DFT results

[r2SCAN meta-GGA] BaSr4Ir [C2/c], 193Ir Mössbauer effect: quadrupole splitting (Ir) = 0.78 mm/s, field gradient Vzz (Ir) = 4.79 ×10²¹ V/m², field gradient's asymmetry (Ir) = 0.56
[r2SCAN meta-GGA] Zr3AuP [Cmcm], 197Au Mössbauer spectrum: quadrupole splitting (Au) = -2.72 mm/s, field gradient Vzz (Au) = -25.0 ×10²¹ V/m², field gradient's asymmetry (Au) = 0.40
[r²SCAN+rVV10] Fr5AuH4 [Immm], 197Au Mössbauer effect: quadrupole splitting (Au) = 0.24 mm/s, field gradient Vzz (Au) = 2.24 ×10²¹ V/m², field gradient's asymmetry (Au) = 0.20
[r2SCAN meta-GGA] IrPd2Pt9 [P4/mmm], 193Ir Mössbauer spectrum: quadrupole splitting (Ir) = 0.35 mm/s, field gradient Vzz (Ir) = 2.25 ×10²¹ V/m², field gradient's asymmetry (Ir) = 0.00
[r2SCAN meta-GGA] BaSr2Au [R3m], 197Au Mössbauer effect: quadrupole splitting (Au) = 0.09 mm/s, field gradient Vzz (Au) = 0.85 ×10²¹ V/m², field gradient's asymmetry (Au) = 0.00
[r2SCAN meta-GGA] BaIrSn [P2_1/c], 193Ir Mössbauer effect: quadrupole splitting (Ir) = 4.80 mm/s, field gradient Vzz (Ir) = 30.0 ×10²¹ V/m², field gradient's asymmetry (Ir) = 0.47
[r²SCAN+rVV10] C24H37AuCl4O10 [P-1], 197Au Mössbauer effect: quadrupole splitting (Au) = 0.94 mm/s, field gradient Vzz (Au) = 8.28 ×10²¹ V/m², field gradient's asymmetry (Au) = 0.65
[r2SCAN meta-GGA] SrPtAuAl5 [Imm2], 197Au Mössbauer effect: quadrupole splitting (Au) = 0.38 mm/s, field gradient Vzz (Au) = 3.31 ×10²¹ V/m², field gradient's asymmetry (Au) = 0.76
[r2SCAN meta-GGA] RhIrPt6 [C2/m], 193Ir Mössbauer effect: quadrupole splitting (Ir) = -0.15 mm/s, field gradient Vzz (Ir) = -0.93 ×10²¹ V/m², field gradient's asymmetry (Ir) = 0.28
[r2SCAN meta-GGA] Ir2Al5 [Cccm], 193Ir Mössbauer spectrum: quadrupole splitting (Ir) = -1.62 mm/s, field gradient Vzz (Ir) = -9.58 ×10²¹ V/m², field gradient's asymmetry (Ir) = 0.77
[r2SCAN meta-GGA] SrCa3Au [P21/m], 197Au Mössbauer spectrum: quadrupole splitting (Au) = -1.65 mm/s, field gradient Vzz (Au) = -15.5 ×10²¹ V/m², field gradient's asymmetry (Au) = 0.12
[r2SCAN meta-GGA] Sr2Pd4AuGe3 [P-4m2], 197Au Mössbauer effect: quadrupole splitting (Au) = 0.80 mm/s, field gradient Vzz (Au) = 7.55 ×10²¹ V/m², field gradient's asymmetry (Au) = 0.00
[r2SCAN meta-GGA] ScAu6Zn8 [R-3], 197Au Mössbauer effect: quadrupole splitting (Au) = -1.55 mm/s, field gradient Vzz (Au) = -14.1 ×10²¹ V/m², field gradient's asymmetry (Au) = 0.48
[r2SCAN meta-GGA] Hf2TiAuN [P4/mmm], 197Au Mössbauer effect: quadrupole splitting (Au) = -0.74 mm/s, field gradient Vzz (Au) = -6.98 ×10²¹ V/m², field gradient's asymmetry (Au) = 0.14
[r2SCAN meta-GGA] Ba2Au6GaSi2 [R-3m], 197Au Mössbauer effect: quadrupole splitting (Au) = -4.01 mm/s, field gradient Vzz (Au) = -37.5 ×10²¹ V/m², field gradient's asymmetry (Au) = 0.21
[r2SCAN meta-GGA] IrPtSn2 [P-3m1], 193Ir Mössbauer effect: quadrupole splitting (Ir) = -3.78 mm/s, field gradient Vzz (Ir) = -24.5 ×10²¹ V/m², field gradient's asymmetry (Ir) = 0.00
[r2SCAN meta-GGA] Hf5Co2Ir [I4/mcm], 193Ir Mössbauer effect: quadrupole splitting (Ir) = -0.32 mm/s, field gradient Vzz (Ir) = -2.07 ×10²¹ V/m², field gradient's asymmetry (Ir) = 0.00
[r2SCAN meta-GGA] NiRhIr [I4mm], 193Ir Mössbauer effect: quadrupole splitting (Ir) = 0.57 mm/s, field gradient Vzz (Ir) = 3.72 ×10²¹ V/m², field gradient's asymmetry (Ir) = 0.00
[r2SCAN meta-GGA] Rh5Ir [Cmmm], 193Ir Mössbauer effect: quadrupole splitting (Ir) = 0.10 mm/s, field gradient Vzz (Ir) = 0.55 ×10²¹ V/m², field gradient's asymmetry (Ir) = 0.90
[r2SCAN meta-GGA] Pt2Ag7Au2 [C2/m], 197Au Mössbauer spectrum: quadrupole splitting (Au) = -1.03 mm/s, field gradient Vzz (Au) = -9.41 ×10²¹ V/m², field gradient's asymmetry (Au) = 0.46
[r2SCAN meta-GGA] Mg6IrPt5 [Cmmm], 193Ir Mössbauer effect: quadrupole splitting (Ir) = 2.62 mm/s, field gradient Vzz (Ir) = 16.9 ×10²¹ V/m², field gradient's asymmetry (Ir) = 0.14
[r2SCAN meta-GGA] Sr2Au2Al [C2/c], 197Au Mössbauer effect: quadrupole splitting (Au) = 2.78 mm/s, field gradient Vzz (Au) = 26.0 ×10²¹ V/m², field gradient's asymmetry (Au) = 0.19
[r2SCAN meta-GGA] V2IrGe [P2_1/m], 193Ir Mössbauer effect: quadrupole splitting (Ir) = -1.83 mm/s, field gradient Vzz (Ir) = -11.9 ×10²¹ V/m², field gradient's asymmetry (Ir) = 0.04
[r2SCAN meta-GGA] Ni2Pt9Au [P4/mmm], 197Au Mössbauer effect: quadrupole splitting (Au) = 0.25 mm/s, field gradient Vzz (Au) = 2.31 ×10²¹ V/m², field gradient's asymmetry (Au) = 0.00